Q: What does optB88-vdW//rev-vdW-DF2 give for the reaction chain-C6* → CCCCC* + C* on Al/Ir-terminated IrAl(110) (chain-C6: a chain of bare carbon atoms) (remark: not checked against measurements)?
A: The reaction energy (each species adsorbed separately) is 0.72 eV.

Q: What does transition-state theory on HSE06-D3(BJ)//r²SCAN+rVV10 give for the reaction C4H12NSi* + H2O → C4H13NOSi + H* at a full inhibitor layer of bis(dimethylamino)dimethylsilane (bound by SiMe2(NMe2)2 + H* → SiC4H12N* + C2H7N; 2.1 per nm²) on amorphous SiO2 film surface with an areal OH density of 4.1/nm² (surface cell area 1.45 nm², p = 10 Pa) (remark: r2SCAN+rVV10 missed its lab check on layers' densities and losses; one patch of a glass that a learned potential made; the slab has a lower form)?
A: The Arrhenius activation energy of the reaction from the adsorbed state (250 °C) is 1.59 eV, the log10 of the rate constant of the reaction from the adsorbed state in s⁻¹ (250 °C) is -3.0, the log10 of the reverse rate constant in s⁻¹ (250 °C) is 0.6, the log10 of the rate constant of desorption of the gaseous product in s⁻¹ (250 °C) is 12.2 and the log10 of the reaction probability per collision (250 °C) is -15.0.

Task: estimate the r²SCAN on r²SCAN+rVV10 geometries result for a free-standing fluorite (Fm-3m) CeO2(110) slab with 3 cation layers (adsorbate-free) (remark: not checked against measurements).
Answer: surface energy (mean of both faces) 1.3 J/m², energy relative to the bulk cubic (fluorite, Fm-3m) phase 1120.2 meV per cation and magnitude of the difference between its faces' vacuum levels 0.00 eV

Q: What does DFT-r2SCAN give for O vacancy in the vicinity of the a-InGaZnO4/a-SiO2 interface (5.9 Å into the amorphous SiO2 from interface 2, total charge +1, reaction: Si-H-Si → Si-Si + H on a nearby anion) (remark: one path at one site in one model; only H's modes are counted; not checked against measurements)?
A: The zero-point correction to the forward barrier (with hydrogen) is -0.099 eV, the zero-point correction to the forward barrier (with deuterium) is -0.070 eV, the zero-point correction to the reverse barrier (with hydrogen) is -0.159 eV, the zero-point correction to the reverse barrier (with deuterium) is -0.113 eV, the zero-point correction to the reaction energy (with hydrogen) is 0.060 eV and the zero-point correction to the reaction energy (with deuterium) is 0.042 eV.